Task: estimate the DFT-r2SCAN result for MoSi₂ (I4/mmm) (C11b structure, in compression along [100], other stresses relaxed) (remark: past the first instability in r2SCAN).
Answer: true compressive stress (at 17% compressive strain) 17.1 GPa and true compressive stress (at 18% compressive strain) 16.3 GPa

Task: estimate the RPBE result for SiC (P6₃mc) (4H polytype, in compression along [10-10], other stresses relaxed).
Answer: true compressive stress (at 12% compressive strain) 56.4 GPa, true compressive stress (at 14% compressive strain) 63.5 GPa, true compressive stress (at 16% compressive strain) 66.3 GPa, true compressive stress (at 16.8% compressive strain) 66.9 GPa and true compressive stress (at 18% compressive strain) 66.6 GPa